First-principles data

Crystal, Symmetry, Case, Theory, Remark, Result
gas-phase dissociative ionization e⁻ + SnMe3(SiH3) → SnMe2(SiH3) + CH3⁺ + 2 e⁻, -, -, r²SCAN-D4//ωB97X-D3(BJ), not checked against measurements, thermodynamic threshold energy at 0 K 12.77 eV
wurtzite AlN with Ca on 16.7% of the cation sites and Hf on 16.7% of the cation sites, -, "(0001) film at +2% biaxial strain, one quasi-random Al32Ca8Hf8N48 cell, single domain", r2SCAN meta-GGA, not checked against measurements, "e33 2.11 C/m2; e31 -0.53 C/m2; e15 -0.16 C/m2; piezoelectric modulus e31,f of a laterally clamped film -1.72 C/m2"
the reaction MoF6(g) + 6 Al(CH3)3(g) → Mo(s) + 6 Al(CH3)2F(g) + 3 C2H6(g), -, -, r²SCAN+rVV10//rev-vdW-DF2, "this method missed its lab check, putting depositions too far uphill", "reaction energy from total electronic energies -9.08 eV; ΔG_rxn (200 °C, each gas at 1 bar) -9.87 eV; ΔG_rxn (300 °C, each gas at 1 bar) -10.08 eV; ΔG_rxn (400 °C, each gas at 1 bar) -10.28 eV"
Ta(CH3CH(CH2)CH3)(CH3)3Cl(ads) on Al3Ta(110) (Al termination), -, -, RPBE//rev-vdW-DF2, "the same calculation in rev-vdW-DF2 missed its lab check; some starts fell apart, so it may be short-lived", "ΔEf [Ta(s), CH4(g), HCl(g), H2(g) reference] 6.12 eV"
dissociative ionization of gaseous CF3COF into CF3CO + F⁺ + 2 e⁻ by electron impact, -, parent molecule: trifluoroacetyl fluoride, r²SCAN-D4//ωB97X-D3(BJ), -, thermodynamic threshold energy at 0 K 22.58 eV
aminated m-HfO2(001) with 3.8 bridging NH2/nm² and 3.8 bridging OH/nm², -, "surface Hf atom (bonded to 5 O and N, and to O of the adsorbate; 1.2 Å below the adsorbate-free surface's top heavy atom) beside reacted acetic acid (split into C2H3O2 (on Hf) and H (on N)), adsorption density 0.95 nm⁻²", PBEsol ΔSCF on r²SCAN+rVV10 geometries, "its lab check passed, but had no case like this; the surface is metastable, as it has a lower form; other products may be lower; less sure for a transition metal in a compound", XPS chemical shift of Hf 4f7/2 from the substrate component 0.01 eV
a-TiO2 with a surface OH coverage of 4.1 per nm², -, "reaction [C4H11O3P]* + Ru(tmm)(CO)3 → [C4H11O3P]Ru(tmm)(CO)2* + CO (Ru(tmm)(CO)3 = tricarbonyl(trimethylenemethane)ruthenium) at a full inhibitor layer of butylphosphonic acid (bound by BuPO3H2 + OH* → PC4H10O3* + H2O; 3.4 per nm²), lateral cell area 1.46 nm², under 10 Pa of gas", transition-state theory on r²SCAN+rVV10, not checked against measurements; an unconfirmed saddle; one patch of a glass that a learned potential made; the separated products may be too high; with estimated vibrations, "lg(r_net / s⁻¹) per site, competing pathways excluded, T = 150 °C -14.0; lg(r_net / s⁻¹) per site, competing pathways excluded, T = 250 °C -11.5; lg(r_net / s⁻¹) per site, competing pathways excluded, T = 350 °C -9.8"
N(CH3)2 on Si-terminated C54 TiSi2(111) with 8.8 preadsorbed Si atoms per nm², -, surface cell area 1.82 nm², rev-vdW-DF2, this method missed its lab check on clean surfaces; the surface itself rearranges; the search may have missed a lower arrangement of the layer; the clean surface's cell may differ in width, adsorption energy relative to that on the clean surface (positive = destabilized) 0.04 eV
anatase TiO2 with 2 Al for Ti and 1 O vacancy in 24 formula units, -, "lowest arrangement found, stress-free, space group P2/m", DFT (PBEsol), not checked against measurements, "wavenumber of the lowest-lying optic mode at the Brillouin-zone centre (71-atom cell, no LO–TO splitting) 62 cm^-1; frequency of the highest zone-center optical mode (71 atoms per cell, no LO/TO splitting) 931 cm^-1"
(2×2)-O_hcp/Ru(0001) at θ_O = 0.25, -, "surface Ru atom (bonded to H and 9 Ru; 1.2 Å below the adsorbate-free surface's top heavy atom) beside reacted Sn(NMe2)4 (split into C6H18N3Sn (on Ru) and C2H6N (on Ru)), adsorption density 0.99 nm⁻²", r²SCAN ΔSCF on r²SCAN+rVV10 geometries, "its lab check passed, but had no case like this; other products may be lower", Ru 3d5/2 core-level binding energy relative to EF (calibrated against one experimental peak) 279.59 eV; XPS chemical shift of Ru 3d5/2 from the substrate component -0.41 eV; ΔBE_initial(Ru 3d5/2) vs. substrate peak -0.39 eV; final-state contribution to the Ru 3d5/2 core-level shift relative to the substrate peak -0.02 eV
ZrO2, "Pca2_1, no. 29", manganese interstitial (Mn_i), r2SCAN meta-GGA, this charge state isn't settled, Bader charge on Mn for defect charge state q = +5 1.91 e; Bader charge on Mn for defect charge state q = +3 1.62 e; Bader charge on Mn for defect charge state q = +2 1.31 e; Bader charge on Mn for defect charge state q = 0 0.76 e
the aqueous cleavage of the Si-N bond of Si(OH)3-N(SiH3)2 (a cluster model of silicon nitride) by HF with HCl, -, "3 further explicit waters, etchant at 1 mol/L, its parts already together, associative path", ωB97M-V/C-PCM//B3LYP-D4, this method missed its lab check; the change with temperature is unreliable; ωB97M-V's Si-N barriers are far below those from measured etch rates, log10(k_Eyring/s⁻¹) per bond at 80 °C with 1 mol/L pre-associated etchant 4.4